formula  symmetry  theory  bulk modulus B$_{0}$ [GPa]
Hf3MoC4  Cmmm  r²SCAN  270
Pb$_{3}$Sn  #123  r2SCAN+rVV10  50
Pb$_{7}$Sb$_{2}$F$_{20}$  #2  r2SCAN+rVV10  44
Sc$_{4}$In$_{2}$O$_{9}$  #165  r²SCAN  185
TiFeRuSi  #216  r²SCAN  254
Ba2ZrPoO6  Fm-3m  r²SCAN  144
W2MoS6  P63/mcm  r2SCAN+rVV10  57
Cu$_{4}$CdSn  #216  r²SCAN  119
RhAlSi$_{6}$  #148  r²SCAN  126
V$_{13}$O$_{16}$  #217  r²SCAN  178
Be$_{3}$InPS$_{3}$  #160  r2SCAN+rVV10  85
CoPtO$_{3}$  #148  r2SCAN+U  191
NaLi$_{7}$Cu$_{4}$Pb$_{2}$Sn$_{2}$  #111  r²SCAN  51
Ag7Co7Au6Rh6O26  R-3  r2SCAN+U  184
BaMgMo$_{3}$O$_{8}$  #186  r²SCAN  95
RbSb$_{2}$O$_{4}$(PO$_{4}$)  #15  r²SCAN  91
ScSb(BO$_{3}$)$_{2}$  #148  r²SCAN  154
scandium tantalate  #113  r²SCAN  217
nitrogen trifluoride  #2  r2SCAN+rVV10  10
TlGeTaO5  Pna21  r²SCAN  70
GaAl$_{2}$As$_{3}$  #156  r²SCAN  75
In$_{2}$GaAlSiTe$_{4}$  #1  r²SCAN  33
MAX-phase niobium gallium carbide  -  r²SCAN  188
Co$_{2}$Al$_{4}$O$_{9}$  #165  r²SCAN  261